formula  symmetry  case  method  remark  surface energy γ [J m-2]
ZrGa2Ge(119) surface  Amm2, No. 38  -  DFT (r2SCAN)  -  1.30
SrHf(BO3)2  R-3  (0001) surface  DFT (r2SCAN)  -  0.89
Ga16AlSn7O39F  Pm  (021) surface  DFT (r2SCAN)  -  1.00
SnGe2(10-10) surface  P-3m1, No. 164  -  DFT (r2SCAN)  -  0.94
TaMnSi  Pnma  (210) surface  DFT (r2SCAN)  -  2.30
BaAg2SnS4(100) surface  I222, No. 23  -  r²SCAN+rVV10  -  0.44
Be2Sn3Se3S3Br4  P2/m  (102) surface  DFT (r2SCAN)  -  0.12
In3TaTe4(100) surface  I-43m, No. 217  -  DFT (r2SCAN)  -  0.13
YWO4(010) surface  Cmmm, No. 65  -  r²SCAN+U  -  0.88
Cu2InBS4(102) surface  I-4, No. 82  -  DFT (r2SCAN)  -  0.48
La6Rh5(201) surface  Pnnm, No. 58  -  DFT (r2SCAN)  -  1.01
niobium dioxide(103) surface  I4_1/amd, No. 141  -  DFT (r2SCAN)  -  1.17
Lu2P3N7  P-421m  (111) surface  DFT (r2SCAN)  may be polar  2.17
ZrTl2  P4/mmm  (100) surface  DFT (r2SCAN)  -  0.82
CoRu3(20-21) surface  P6_3/mmc, No. 194  -  DFT (r2SCAN)  -  2.89
AlRhO2(01-12) surface  R-3m, No. 166  -  DFT (r2SCAN)  -  1.44